Calculated properties

orthorhombic MgS3Zn2 [Imm2], (010) facet, ZnS termination above MgS, from the bulk band edges
functional: DFT-r2SCAN
ionization energy: 6.70 eV

hexagonal La3Sb5Zr [P6_3/mcm], (0001) facet, half a layer of ZrSb2 termination above La3Sb3
functional: r2SCAN+rVV10
shift of the outer Zr atoms toward the vacuum, relative to the slab midplane: -0.22 Å
shift of the outer Sb atoms toward the vacuum, relative to the slab midplane: -0.27 Å

M'-O4TaY, point defect Y_Ta
functional: r2SCAN with HSE06 band edges
remark: further charges may be stable
(-/2-) charge transition level above the VBM: 1.68 eV
(-/2-) charge transition level below the CBM: 4.00 eV

monoclinic Mo2O8Zr [C2/m], point defect Zr_i, at the allowed chemical potentials that minimize its formation energy
functional: r2SCAN+rVV10 with HSE06 band edges
defect formation energy of the +4 charge state for EF at the valence band edge: -7.88 eV
defect formation energy of the +3 charge state for EF at the valence band edge: -5.00 eV
defect formation energy of the +1 charge state for EF at the valence band edge: 1.77 eV

cubic Ba2NbO6W [Fm-3m], point defect V_O⁰, in the oxygen-rich limit
functional: r2SCAN+U
Δμ_tot: 0.0 μB

Pb5Zr4TiO15 [Cm], Ti vacancy
functional: r2SCAN with HSE06 band edges
remark: further charges may be stable
ZPL of the conduction-band-to-defect transition (initial charge state 0): 2.84 eV
lattice relaxation energy for electron capture by the 0 charge state: 1.20 eV
average phonon energy ⟨ħω⟩ for electron trapping at a defect of charge 0: 105 meV
classical barrier for nonradiative electron capture in the 0 charge state: 0.56 eV
luminescence peak if a centre of charge 0 captures an electron radiatively: 1.64 eV
PL FWHM (300 K, electron capture, initial charge 0): 0.85 eV

delta-TaN [Fm-3m], (331) surface, ending in half a plane of Ta over N
functional: DFT-r2SCAN
isotropic surface stress f (tensile positive): 1.0 N/m

monoclinic O2Zr, O_i–Cl_O pair
functional: DFT-HSE06
remark: shallow levels aren't counted
lowest stable q: -2 e

triclinic ordered Hf0.25Ti0.75O2 [P-1], point defect Cl_O, Wyck. 2i, x/a = 0.42, y/b = 0.63, z/c = 0.65
functional: DFT-HSE06
remark: further charges may be stable
(+/0) charge transition level above the VBM: 3.37 eV
(+/0) charge transition level below the CBM: 0.69 eV

orthorhombic O3ScY [Ibca], point defect Mg_Y, crystallographic site 8e, x/a = 0, y/b = 0.25, z/c = 0.04
functional: r2SCAN with HSE06 band edges
remark: further charges may be stable
(0/-) charge transition level above the VBM: 1.24 eV
(0/-) charge transition level below the CBM: 4.37 eV

monoclinic ordered BeSiAs1.5P0.5 [C2], point defect V_Si, at the allowed chemical potentials that minimize its formation energy
functional: r2SCAN with HSE06 band edges
remark: further charges may be stable
defect formation energy of the +1 charge state for EF at the valence band edge: 1.83 eV
defect formation energy of the 0 charge state for EF at the valence band edge: 2.45 eV
defect formation energy of the -1 charge state for EF at the valence band edge: 3.93 eV
defect formation energy of the -2 charge state for EF at the valence band edge: 5.28 eV
defect formation energy of the -3 charge state for EF at the valence band edge: 6.95 eV
defect formation energy of the -4 charge state for EF at the valence band edge: 9.10 eV

monoclinic O2Sc5 [C2/c], (301) facet, O2Sc5 termination above O2Sc5
functional: DFT-r2SCAN
isotropic surface stress f (tensile positive): 1.4 N/m

CaAl2Si2-type BaMg2As2 [P-3m1], Mg vacancy
functional: r2SCAN+rVV10 with HSE06 band edges
(-/2-) charge transition level above the VBM: 0.68 eV
(-/2-) charge transition level below the CBM: 0.99 eV

stannite CuInSe4Zn2, point defect V_Cu, at the allowed chemical potentials that minimize its formation energy
functional: r2SCAN with HSE06 band edges
defect formation energy of the 0 charge state for EF at the valence band edge: 0.78 eV
defect formation energy of the -1 charge state for EF at the valence band edge: 0.84 eV

cubic perovskite CsHgF3 [Pm-3m], (100) surface, ending in half a plane of CsF over HgF2
functional: DFT-r2SCAN
surface formation energy: 0.39 J/m^2

tetragonal Ga2Nb3 [P4/mbm], (110) facet, half a layer of Nb2Ga2 termination above Ga
functional: DFT-r2SCAN
surface formation energy: 2.65 J/m^2